DFT results

* La2RhIn8 in P4/mmm, No. 123: DFT-r2SCAN interband ε2 (3 eV) 9.5, interband ε2 (5 eV) 7.9
* YPd8Cu4 in I4/mmm, No. 139: DFT-r2SCAN interband ε2 (0.5 eV) 61, interband ε2 (0.75 eV) 55, interband ε2 (1 eV) 34, interband ε2 (1.25 eV) 28, interband ε2 (1.5 eV) 25, interband ε2 (2 eV) 20
* AuGe2Se2 in C2/m, No. 12: r²SCAN+rVV10 interband ε2 (3 eV) 16, interband ε2 (5 eV) 9.5
* Rh3IrGa4 in P4/mmm, No. 123: DFT-r2SCAN interband ε2 (3 eV) 12, interband ε2 (5 eV) 5.0
* MgZr2N in R3m, No. 160: DFT-r2SCAN interband ε2 (0.5 eV) 21, interband ε2 (0.75 eV) 24, interband ε2 (1 eV) 22, interband ε2 (1.25 eV) 24, interband ε2 (1.5 eV) 23, interband ε2 (2 eV) 15
* Zr2PdAs2 in P63/mmc, No. 194: DFT-r2SCAN interband ε2 (3 eV) 13, interband ε2 (5 eV) 9.3
* Y3HfRu4 in R-3m, No. 166: DFT-r2SCAN interband ε2 (3 eV) 9.6, interband ε2 (5 eV) 11
* Ru2AlSn in P4/mmm, No. 123: DFT-r2SCAN interband ε2 (3 eV) 12, interband ε2 (5 eV) 5.2
* NiAs-type PtSn in P63/mmc: DFT-r2SCAN interband ε2 (3 eV) 9.2, interband ε2 (5 eV) 9.1
* CaPd6Sn4 in P-6m2, No. 187: DFT-r2SCAN interband ε2 (0.5 eV) 77, interband ε2 (0.75 eV) 65, interband ε2 (1 eV) 46, interband ε2 (1.25 eV) 30, interband ε2 (1.5 eV) 17, interband ε2 (2 eV) 18
* SrCaAuSi3 in Fmmm, No. 69: DFT-r2SCAN interband ε2 (3 eV) 13, interband ε2 (5 eV) 6.8
* TaFeCoAl in F-43m: DFT-r2SCAN interband ε2 (3 eV) 21, interband ε2 (5 eV) 10
* MgGa4Al4 in I4/mmm, No. 139: DFT-r2SCAN interband ε2 (0.5 eV) 197, interband ε2 (0.75 eV) 134, interband ε2 (1 eV) 67, interband ε2 (1.25 eV) 47, interband ε2 (1.5 eV) 52, interband ε2 (2 eV) 22
* VRh2Pt in P4/mmm: DFT-r2SCAN interband ε2 (0.5 eV) 80, interband ε2 (0.75 eV) 69, interband ε2 (1 eV) 69, interband ε2 (1.25 eV) 59, interband ε2 (1.5 eV) 61, interband ε2 (2 eV) 46
* Ba2CuZn3Ge4 in P-4m2, No. 115: DFT-r2SCAN interband ε2 (0.5 eV) 76, interband ε2 (0.75 eV) 43, interband ε2 (1 eV) 18, interband ε2 (1.25 eV) 12, interband ε2 (1.5 eV) 8.5, interband ε2 (2 eV) 15
* Sc2Pt2Bi in P4/mbm, No. 127: DFT-r2SCAN interband ε2 (0.5 eV) 41, interband ε2 (0.75 eV) 36, interband ε2 (1 eV) 48, interband ε2 (1.25 eV) 38, interband ε2 (1.5 eV) 27, interband ε2 (2 eV) 19
* SrLaCu2Si2 in P-3m1, No. 164: DFT-r2SCAN interband ε2 (0.5 eV) 35, interband ε2 (0.75 eV) 39, interband ε2 (1 eV) 23, interband ε2 (1.25 eV) 22, interband ε2 (1.5 eV) 16, interband ε2 (2 eV) 13
* NbAgZn6 in P4/mmm: DFT-r2SCAN interband ε2 (0.5 eV) 19, interband ε2 (0.75 eV) 25, interband ε2 (1 eV) 26, interband ε2 (1.25 eV) 24, interband ε2 (1.5 eV) 24, interband ε2 (2 eV) 21
* Ba3Mg2Ag2Au4 in P-3m1, No. 164: DFT-r2SCAN interband ε2 (3 eV) 3.1, interband ε2 (5 eV) 4.4
* PtCuGa4 in P4/mmm, No. 123: DFT-r2SCAN interband ε2 (0.5 eV) 64, interband ε2 (0.75 eV) 50, interband ε2 (1 eV) 34, interband ε2 (1.25 eV) 20, interband ε2 (1.5 eV) 16, interband ε2 (2 eV) 12
* BiSc6S4 in Cmcm: DFT-r2SCAN interband ε2 (3 eV) 4.4, interband ε2 (5 eV) 6.5
* Ca2ZnBi2 in Ibam, No. 72: r²SCAN+rVV10 interband ε2 (3 eV) 18, interband ε2 (5 eV) 7.9
* NiSi in Pmmn: DFT-r2SCAN interband ε2 (0.5 eV) 16, interband ε2 (0.75 eV) 21, interband ε2 (1 eV) 21, interband ε2 (1.25 eV) 23, interband ε2 (1.5 eV) 23, interband ε2 (2 eV) 21
* L10 TiRh: DFT-r2SCAN interband ε2 (0.5 eV) 42, interband ε2 (0.75 eV) 32, interband ε2 (1 eV) 25, interband ε2 (1.25 eV) 30, interband ε2 (1.5 eV) 30, interband ε2 (2 eV) 20
* CaY5Se6 in C2/m, No. 12: DFT-r2SCAN interband ε2 (3 eV) 1.1, interband ε2 (5 eV) 6.5
* La5Ga5Al2 in C2/m, No. 12: DFT-r2SCAN interband ε2 (3 eV) 11, interband ε2 (5 eV) 8.4
* Mg8RhGa2 in C2/m: DFT-r2SCAN interband ε2 (0.5 eV) 63, interband ε2 (0.75 eV) 42, interband ε2 (1 eV) 31, interband ε2 (1.25 eV) 32, interband ε2 (1.5 eV) 39, interband ε2 (2 eV) 27
* SrCaAgGa in Amm2, No. 38: DFT-r2SCAN interband ε2 (0.5 eV) 45, interband ε2 (0.75 eV) 39, interband ε2 (1 eV) 21, interband ε2 (1.25 eV) 20, interband ε2 (1.5 eV) 16, interband ε2 (2 eV) 8.0
* RbScAu2Sb2 in P-3m1: r²SCAN+rVV10 interband ε2 (3 eV) 7.7, interband ε2 (5 eV) 8.1
* ScPdAgGa in F-43m: DFT-r2SCAN interband ε2 (0.5 eV) 71, interband ε2 (0.75 eV) 30, interband ε2 (1 eV) 15, interband ε2 (1.25 eV) 33, interband ε2 (1.5 eV) 25, interband ε2 (2 eV) 8.0
* Ti3Co2In in P4/mmm, No. 123: DFT-r2SCAN interband ε2 (3 eV) 23, interband ε2 (5 eV) 11
* ScNi4Ga2 in Fmmm, No. 69: DFT-r2SCAN interband ε2 (3 eV) 14, interband ε2 (5 eV) 7.4